DFT results

amorphous In-Ga-Zn-O (In:Ga:Zn = 1:2:1), H atom (neighbours Ga at 1.57 Å (which has 4 O); nearest O at 2.29 and 2.64 Å) at an O vacancy holding one H (charge 0; as H on metal; the missing O was bonded to 1 In and 2 Ga; nearest metals In at 1.7 Å, Ga at 1.8 Å, In at 2.7 Å, Ga at 2.8 Å and Ga at 3.3 Å)
functional: r2SCAN
remark: not checked against measurements; a learned potential made the glass; it may ionize in a larger cell; this form is never the stable one in HSE06
isotropic ¹H HFCC: 18.3 MHz
¹H HFCC (smallest-magnitude principal component): 17.3 MHz
intermediate-magnitude principal value of the ¹H hyperfine tensor: 17.5 MHz
principal value of A(¹H) with the largest magnitude: 20.0 MHz

amorphous InGaZnO<sub>4</sub> quenched at 3 K/ps, H atom (neighbours Zn at 1.66 Å (which has 4 O); nearest O at 2.10 and 2.19 Å) at interstitial H (charge 0; as H on metal; nearest metals Zn at 1.7 Å, Ga at 2.2 Å, Ga at 2.7 Å, In at 2.9 Å and Zn at 3.2 Å)
functional: LAK on r2SCAN geometries
remark: a learned potential made the glass; this form is never the stable one in HSE06
isotropic ¹H HFCC: 806 MHz
¹H HFCC (smallest-magnitude principal component): 803 MHz
intermediate-magnitude principal value of the ¹H hyperfine tensor: 805 MHz
principal value of A(¹H) with the largest magnitude: 809 MHz